First-principles data

Formula, System, Method, Remark, Result
O vacancy holding two H in amorphous In-Ga-Zn oxide (In:Ga:Zn = 5:1:6), site average, HISS + transition-state theory with r2SCAN prefactors, a learned potential made the glass; not checked against measurements; a larger cell would probably lower r2SCAN's barrier at some sites, "common logarithm of the lowest-barrier rate per second for two H on metal sites combining into H2, q = 0, 100 °C -8.5; common logarithm of the lowest-barrier rate per second for two H on metal sites combining into H2, q = 0, 250 °C -2.2; common logarithm of the lowest-barrier rate per second for two H on metal sites combining into H2, q = 0, 400 °C 1.3"
Cd-doped polar orthorhombic ZrO2 (Pca2₁) with Cd on 3.12% of cation sites and charge-compensating vacancies on 1.56% of O sites, "unstressed, disorder represented by a single Zr31CdO63 quasirandom cell", r2SCAN+rVV10, not checked against measurements, tr(ε_∞)/3 5.03
isolated He⁰–Ni⁰ atom pair, "lowest electronic state found, relative to the separated-atom limit", scalar-relativistic MP2, not checked against measurements, interatomic potential at 0.05 Å 11065.9 eV; interatomic potential at 0.07 Å 6963.2 eV; interatomic potential at 0.1 Å 4096.1 eV; interatomic potential at 0.125 Å 2874.2 eV; interatomic potential at 0.15 Å 2114.4 eV; interatomic potential at 0.2 Å 1234.9 eV
bare Co(0001), "F atom (in F5Mo; bonded to Mo) of reacted MoF6 (split into F5Mo (on Co) and F (on Co)), coverage 1.19 per nm²", RPBE ΔSCF on r2SCAN+rVV10 geometries, not checked against measurements; other products may be lower, F 1s XPS chemical shift referenced to F bonded to Mo in the free MoF6 molecule after addition of the adsorbate-free surface's work function -4.52 eV